Simulation summary

At the DFT (r2SCAN) level, an O atom (bonded to 1 In and 2 Ga; to 2 In and 2 Ga without the defect; 2.85 Å from the defect) at an O vacancy (charge +2; the missing O was bonded to 1 In, 1 Ga and 2 Zn; nearest metals Ga at 2.3 Å, Zn at 2.3 Å, Zn at 2.5 Å, In at 2.6 Å and Zn at 3.1 Å) in amorphous In-Ga-Zn oxide (In:Ga:Zn = 3:2:1) (remark: such values missed their lab check; a learned potential made the glass; the sign means little, as η is near 1) shows a NQCC C_Q for ¹⁷O of 4.46 MHz and an EFG asymmetry parameter η of 0.92.
At the PBEsol ΔSCF on r²SCAN+rVV10 geometries level, a Cl atom (bonded to Mo; accepting an H bond from O; one of 2 alike) of intact adsorbed MoCl5 on (101) face of alpha-cristobalite SiO2 with 2.4 O-bound trimethylsilyl groups and 2.4 OH groups per square nanometre (coverage 0.61 per nm²) (remark: its lab check passed, but had no case like this; one of several forms of this termination) shows a Cl 2p3/2 BE (vs. E_vac of the adsorbate-free surface, one-point calibration to experiment) of 203.69 eV.